Calculated properties

Within PBE0-D3(BJ)/SMD//B3LYP-D4, the aqueous oxidation of the Ge-Si bond of Ge(SiH3)(OH)2-SiH3 (a cluster model of SiGe) by H2O2 (no further explicit waters, etchant at 1 mol/L, an alternative to the lowest path found, multistep oxidation) (remark: this method missed its lab check; ωB97M-V's barriers for Ge and SiGe are far above those from measured etch rates) is found to have a Gibbs energy barrier at 25 °C (largest rise from the reactants or any minimum reached first) of 119.7 kJ/mol.
The band of the skeletal bend at N bonded to two C and two Mo (mixed with the rock of CH3 bonded to N; symmetric Mo-N stretch of N bonded to two C and two Mo; one mode per cell) at the reacting site before the step NMe2* + H* → HNMe2 (earlier: HNMe2 dissociates at a bond to H) on clean Mo(110) (cell area 1.1 nm²) was studied in r2SCAN+rVV10 (remark: not checked against measurements), where its infrared intensity (per cell, field normal to the surface) equals 0.0 km/mol.
Within r2SCAN, a single interstitial Co atom in a-SnO2 (total charge +2, sample mean over the set of cells) (remark: a learned potential made the glass) is found to have a Bader charge of Co (at the transition state of migration) of 1.25 e, a net spin moment (at the transition state of migration) of 3 μB, a distance from Co to its nearest atom (at the transition state of migration) of 1.81 Å and a strain energy of the glass (at the transition state of migration) of 2.98 eV.
the reaction AlH2(Cp)* → AlH2* + (Cp)* on Al-terminated D023-ZrAl3(110) was studied in rev-vdW-DF2, where its Al-C distance in the transition state (breaking bond) equals 2.37 Å, its magnitude of the transition state's imaginary frequency (rigid slab) equals 38 cm-1, its net Bader charge on the adsorbate in the transition state equals -1.17 e and its zero-point correction to the forward barrier equals -0.05 eV.
Within collision-limit rate theory on ωB97M-V//ωB97X-D3(BJ), the gas-phase formation of Sc(CH3O)Cl2 and HCl from ScCl3 and CH3OH by protonolysis (remark: this method missed its lab check on rates; no saddle was found, and the real rate may be far lower; the pair may be trapped as a complex) is found to have a log10 of an upper bound on the rate constant in cm³ molecule⁻¹ s⁻¹ (100 °C, high-pressure limit) of -10.8, a log10 of an upper bound on the rate constant in cm³ molecule⁻¹ s⁻¹ (200 °C, high-pressure limit) of -10.6, a log10 of an upper bound on the rate constant in cm³ molecule⁻¹ s⁻¹ (300 °C, high-pressure limit) of -10.4 and a log10 of an upper bound on the rate constant in cm³ molecule⁻¹ s⁻¹ (400 °C, high-pressure limit) of -10.3.
The Ga_Hf-V_O associate in ordered Hf0.5Zr0.5O2 (Pc) (polar orthorhombic phase, Hf and Zr in alternate (001) planes, charge +2, spin 1/2, on the O site with 2 Hf and 1 Zr at a mean 2.11 Å, about C1 symmetry, nucleus: O with 2 Zr at 2.13 to 2.45 Å and 2 Hf at 2.18 to 2.25 Å, 2.79 Å from the atom with the most spin) was studied in PBEsol on HSE06 geometries, where its isotropic ¹⁷O hyperfine coupling a equals -4.72 MHz, its axial ¹⁷O hyperfine coupling b (A∥ = a + 2b) equals -7.75 MHz, its quadrupole coupling eQVzz/h of ¹⁷O equals -1.51 MHz and its net spin on the atom (in its Voronoi cell) equals 0.047 electrons.
Within HSE06 ΔSCF on r2SCAN geometries, the In_Cd-V_Te associate in zinc-blende cadmium telluride (F-43m) (charge -1, atom: In with 3 Te at 3.10 to 3.16 Å and 2 Cd at 3.66 Å, part of the defect) (remark: such values missed their lab check, which had only other elements) is found to have a core-level In 3d binding-energy shift (relative to In on Cd's site at charge +1) of -1.50 eV.
An ordered monolayer of the sulfonic acid C10H5F17O3S (R-SO3H → RSO3* + ½ H2, R = 1H,1H,2H,2H-perfluorodecyl) on bare Pt(111) (3 molecules per nm², 1 per cell) was studied in optB88-vdW on rev-vdW-DF2 geometries (remark: this kind of calculation missed its lab check; such changes were mostly too negative; noisy by about 0.05 eV), where its change in work function on coating equals -0.18 eV.
Mg on Si's site next to interstitial Li in alpha-quartz SiO2 (P3221) (net spin 2 μB at charge +1 and 1 μB at charge 0) was studied in HSE06 (remark: the spin is unsure; such values missed their lab check), where its relaxation energy (charge +1, from the geometry of charge 0) equals 1.13 eV, its Huang Rhys factor (charge +1, from the geometry of charge 0) equals 22, its effective phonon energy (charge +1, along the +1/0 configuration coordinate) equals 41 meV, its relaxation energy (charge 0, from the geometry of charge +1) equals 1.12 eV, its Huang Rhys factor (charge 0, from the geometry of charge +1) equals 19 and its effective phonon energy (charge 0, along the +1/0 configuration coordinate) equals 49 meV.
An O atom (neighbours Zn at 1.97 Å (which has 4 O), Zn at 2.10 Å (5 O), In at 2.10 Å (6 O), In at 2.15 Å (5 O)) in amorphous In-Ga-Zn oxide (In:Ga:Zn = 5:1:3) (defect-free, quenched sample 6, 1 eV broadening, energy scale calibrated to ZnO's measured peak) was studied in LAK with a full core hole on r2SCAN geometries (remark: such values missed their lab check; a learned potential made the glass), where its onset of the O K-edge absorption (where the cross-section reaches 0.25 Mb) equals 531.64 eV, its centroid of the O K-edge absorption (over 528 to 548 eV) equals 538.62 eV, its peak energy of the O K-edge absorption (1st of 3 peaks) equals 534.2 eV, its peak energy of the O K-edge absorption (2nd of 3 peaks) equals 537.4 eV and its peak energy of the O K-edge absorption (3rd of 3 peaks) equals 541.5 eV.
Within scalar-relativistic r2SCAN, an isolated neutral Os–Tl atom pair (lowest potential curve found, separated-atom asymptote set to zero) (remark: not checked against measurements) is found to have an interaction energy (0.45 Å apart) of 8064.4 eV, an interaction energy (0.5 Å apart) of 5593.3 eV, an interaction energy (0.6 Å apart) of 2893.7 eV, an interaction energy (0.7 Å apart) of 1614.3 eV, an interaction energy (0.8 Å apart) of 940.2 eV and an interaction energy (0.9 Å apart) of 566.3 eV.
Within PBEsol ΔSCF on r2SCAN+rVV10 geometries, a Ta atom (bonded to 5 Cl, and to O of the surface) of intact adsorbed TaCl5 on clean (001)-oriented monoclinic HfO2 surface (surface coverage 0.95 nm⁻²) (remark: its lab check passed, but had no case like this; the surface is metastable, as it has a lower form; its calibration, in a metal, may not carry over; at best metastable, as a reacted form is lower; less sure for a transition metal in a compound) is found to have a core-level Ta 4f7/2 binding energy (from the vacuum level of the adsorbate-free surface, calibrated to one measured line) of 31.84 eV.
Within r2SCAN, S on C's site at the C core of the Frank partial of vacancy type in silicon carbide (SiC) (P63mc) (4H, 1/4[0001] Burgers vector, ⟨11-20⟩ line, (0001) fault, lowest core configuration found, one defect per 12.3 Å of dislocation line) (remark: not checked against measurements) is found to have a transition level above the bulk valence band (+2/+1, at the core) of 0.84 eV, a transition level above the bulk valence band (+1/0, at the core) of 1.66 eV, a transition level above the bulk valence band (+2/+1, in the bulk) of 2.11 eV and a transition level above the bulk valence band (+1/0, in the bulk) of 2.38 eV.
Within r2SCAN, a free-standing 1.12 nm thick (111) film of OsAl (Pm-3m) (13 atomic layers, both faces Al-terminated, 300 K, current along [10-1], by projection on atomic spheres) is found to have a share of the ballistic conductance (layer 1 from the top, Al) of 1.8 %, a share of the ballistic conductance (layer 2 from the top, Os) of 16.7 %, a share of the ballistic conductance (layer 3 from the top, Al) of 0.6 %, a share of the ballistic conductance (layer 4 from the top, Os) of 14.9 %, a share of the ballistic conductance (layer 5 from the top, Al) of 0.2 % and a share of the ballistic conductance (layer 6 from the top, Os) of 15.7 %.
Dissolved Sn in ScAl (Pm-3m) (element-rich limits at μi = μi(pure element) or where a vacancy formation energy reaches zero, other compounds neglected) was studied in optB86b-vdW on r2SCAN geometries (remark: the same calculation in r2SCAN missed its lab check; may not be converged with the cell's size; this route is in doubt), where its equilibrium activation energy of diffusion by Sc vacancies, from its most stable site (Sc-rich) equals 4.38 eV and its equilibrium activation energy of diffusion by Sc vacancies, from its most stable site (Al-rich) equals 1.53 eV.
The recoil ejection of Br from the surface of Br/Al(110) at a coverage of 4.4 atoms/nm² (kick along the outward normal to the Br atom, which has 1 Br-Al bond to the surface and is outermost, 0.90 nm² cell at 0 K, one trajectory after a recoil of 3.873 eV, the departing fragment being the kicked atoms with any ligands that hung on them, less any that have broken away) was studied in r2SCAN molecular dynamics, where its rise of the departing fragment (at 17.29 fs) equals 0.51 Å, its rise of the departing fragment (at 38.02 fs) equals 1.04 Å, its rise of the departing fragment (at 61.34 fs) equals 1.53 Å, its rise of the departing fragment (at 95.81 fs) equals 2.04 Å, its rise of the departing fragment (at 149.57 fs) equals 2.52 Å and its rise of the departing fragment (at 180.74 fs) equals 3.02 Å.
A C atom (bonded to H, N and C; one of 2 alike) of intact adsorbed pyridine on hydroxylated anatase TiO2(001) surface (4.7 terminal OH/nm²) (surface coverage 0.78 nm⁻²) was studied in HSE06 ΔSCF on r2SCAN+rVV10 geometries (remark: not checked against measurements; the real surface's full reconstruction is left out), where its core-level C 1s binding-energy shift (relative to C bonded to H, N and C in gaseous pyridine) equals -0.06 eV.
Within r2SCAN with semicore states, an In atom (bonded to 6 O at 2.11 to 2.32 Å) in indium gallium oxide (amorphous, 1 In per 5 Ga) (defect-free, melt-quenched sample 4) (remark: such values missed their lab check, which had only other elements; a learned potential made the glass) is found to have a quadrupole coupling C_Q of ¹¹⁵In of -236 MHz.
Within LAK on r2SCAN geometries, a Ga atom (bonded to 4 O; 3.65 Å from the defect) at interstitial H (charge -1; as H on metal; nearest metals In at 1.9 Å, In at 2.0 Å, Ga at 3.0 Å, Ga at 3.2 Å and In at 3.4 Å) in amorphous oxide with a metal composition of In:Ga:Zn = 2:3:1 (remark: such values missed their lab check; a learned potential made the glass; the structure isn't a minimum in HSE06; usually not the lowest form at this charge) is found to have a quadrupole coupling C_Q of ⁷¹Ga of 12.5 MHz.
Within RPBE, a near-interface O vacancy in the nitrided SiO2/4H-SiC system on the polar (0001) and (000-1) faces (0.4 Å into the amorphous SiO2 from interface 1, the Si face, (0001), of 4H-SiC against nitrided SiO2, total charge 0, reaction: Si-Si + NH3 → Si-NH2 + H-Si) (remark: one path at one site in one model; an end point may not be fully relaxed; may include a change elsewhere in the stack; not checked against measurements) is found to have a reverse barrier of 1.10 eV.
the reaction Ni(CH3CH(CH3)NCHCHNC(CH3)CH3)(iPr-dad)* → Ni(iPr-dad)* + CH3CH(CH3)NCHCHNC(CH3)CH3* on Ni(111) (iPr-dad: 1,4-diisopropyl-1,4-diazabutadiene) was studied in harmonic transition-state theory on optB88-vdW//rev-vdW-DF2 (remark: the same calculation in rev-vdW-DF2 missed its lab check on barriers; close to its periodic image, so may depend on the cell's size; the saddle has no imaginary mode on a rigid slab), where its log10 of the forward rate constant in s⁻¹ (200 °C) equals 1.4, its log10 of the forward rate constant in s⁻¹ (300 °C) equals 3.4 and its log10 of the forward rate constant in s⁻¹ (400 °C) equals 4.9.
Within r2SCAN, a Ga atom (bonded to 4 O; 3.21 Å from the defect) at an O vacancy holding one H (charge +1; as H on metal; the missing O was bonded to 2 In and 2 Zn; nearest metals Zn at 1.9 Å, In at 2.0 Å, Zn at 2.3 Å, In at 2.4 Å and Ga at 3.4 Å) in amorphous InGaZnO4 (cooled at 3 K/ps) (remark: not checked against measurements; a learned potential made the glass; without the cell's charged background, about 0.2 eV higher per unit of positive charge; with the core hole its sign may differ) is found to have an initial-state Ga 1s binding-energy shift (relative to its element's mean in the defect-free film) of -0.07 eV and an initial-state Ga 1s binding-energy shift (relative to the same atom without the defect) of 0.02 eV.
the transition structure of aqueous Sc-N bond scission by water in the Sc(OH)F(H2O)-NHSc(OH)2(H2O) cluster representing ScN (3 further explicit waters, in pure water, hydrolysis; at this point: Sc-N breaks and H transfer) was studied in B3LYP-D4/C-PCM, where its Sc-N distance (bond to the leaving group) equals 2.813 Å and its magnitude of the imaginary frequency equals 469 cm-1.
Within ωB97M-V/SMD//B3LYP-D4, the aqueous cleavage of the Si-Si bond of SiH(SiH3)2-SiH3 (a cluster model of silicon) by HF (6 further explicit waters, etchant at 1 mol/L, direct path with no adduct) (remark: this method missed its lab check) is found to have an electronic energy of the reactant complex relative to the separated reactants of -24.2 kJ/mol, an electronic energy of the transition state relative to the separated reactants (Si-F forms, Si-Si breaks and H transfer) of 66.6 kJ/mol and an electronic energy of the product complex relative to the separated reactants of -92.0 kJ/mol.